Calculated properties

Within r²SCAN, of the electrons alone, at long wavelengths, Na2Sb(AsF6)F6 [P-3, no. 147] is found to have an index of refraction (n) of 1.365 and an optical anisotropy Δn of 0.001.
Cs2AgBr4 [I4/mmm, no. 139] was studied in r²SCAN+rVV10, where its optical transmission window width above the lowest-energy plasmon equals 0.00 eV, its bandwidth of hyperbolic dispersion equals 0.58 eV, its CIELAB chroma C*ab equals 12, its color coordinate L* equals 34, its a* (redness/greenness) equals 1 and its yellowness (b*) equals -12.
Within r2SCAN, barium disilicide (BaSi2) [P6_3/mmc, no. 194] is found to have an E_form of -0.43 eV per atom. Experimentally, BaSi2 (Pnma) has a formation enthalpy of -36.6 kcal/mol (298 K).
Li2MgCl4 [Pc] was studied in r2SCAN, where its maximum electromechanical coupling coefficient k_t² equals 11.5 %, its maximum longitudinal piezoelectric strain coefficient equals 20.2 pC/N, its piezoelectric coefficient e33 along the direction of its maximum equals 0.34 C/m2, its maximum effective transverse piezoelectric coefficient e31,f equals 0.25 C/m2, its largest g33 over all crystal orientations equals 423.0 mV m/N and its (e31,f²/ε)_max equals 1.4 GPa.
LiIrO3 [R3c, no. 161] was studied in PBEsol, where its magnetization M equals 0.00 μ_B/atom.
Within r²SCAN+D4, BiThO3(IO3) [Pc] is found to have a lowest optical phonon frequency at Γ of 61 cm-1, a wavenumber of the highest vibrational mode at the Brillouin zone center with TO–LO splitting of 803 cm-1 and a smallest principal static dielectric constant of 14.23.
Within r2SCAN, strontium azide (Sr(N3)2) [I4/mcm, no. 140] is found to have a magnetization M of 0.00 μ_B/atom.
NaAlSe2 [I-42d] was studied in r2SCAN, where its shear modulus equals 10.9 GPa and its E-modulus equals 29.3 GPa.